Simulation summary

Within r2SCAN meta-GGA, Pb₃Sn₃SeTe₅ (space group P2/m, #10) is found to have a smallest interatomic separation of 3.095 angstrom. Mg₄In₃Ga₂ (space group C2/m, #12) was studied in r2SCAN meta-GGA, where its smallest interatomic separation equals 2.739 angstrom. Ba₄TeI₄ (space group C2/m, #12) was studied in DFT (PBEsol), where its smallest interatomic separation equals 3.325 angstrom. LaInO₃ (space group P2₁/m, #11) was studied in HSE06 hybrid DFT, where its smallest interatomic separation equals 2.053 angstrom. Within HSE06 hybrid DFT, InAl4As2Sb3 (space group Cm) is found to have a smallest interatomic separation of 2.477 angstrom. Fe2CoPt3 (space group P2/m) was studied in r2SCAN meta-GGA, where its smallest interatomic separation equals 2.659 angstrom. Ti₂HfMoC₄ (space group C2/m, #12) was studied in r2SCAN meta-GGA, where its smallest interatomic separation equals 2.151 angstrom. The (100) surface of Fr2RbNbTe4 (space group I-42m) (13.8 Å film) was studied in HSE06 hybrid DFT, where its smallest interatomic separation equals 2.595 angstrom.